rhombohedral NaHf₂ZrN₄ (0001) in R3m, no. 160; r2SCAN+rVV10; specific surface energy 1.16 J/m²
1200 °C-grown Si with 10^20/cm³ Ga doping and 10^18.8/cm³ P co-doping; VASP (PBEsol with hybrid band edges); log10 of the p-type carrier density in 1/cm³ 19.97; decimal logarithm of the solubility in atoms per cubic centimetre 20.06; solute supersaturation Δμ -0.0379 eV
cubic La₂MgTe₄ in Fd3̄m, no. 227; r²SCAN; V/N 39.1 Å³ per atom
rhombohedral NaLa₅H₅S₄ in R3m, no. 160; r²SCAN; V/N 20.0 Å³ per atom
trigonal RbYS₂ (101̄2) in P3̄m1, no. 164; r2SCAN+rVV10; specific surface energy 0.57 J/m²
BiSiI in P3m1; HSE; calculated VBM–CBM gap 0.75 eV
crystal of GaSb with zinc doping of 10^19.95 per cm³, thermally annealed at 400 °C following 700 °C growth at anion share 0.7 under hydrogen at 10^−1 bar; HSE (33% exact exchange) defect energies in mass action (remark: in holes, at the solubility limit); log10 doping limit (cm⁻³) 20.54
monoclinic Sr₂Ca₉O₁₁ in C2/m, no. 12; r²SCAN; magnetization M 0.00 μB per atom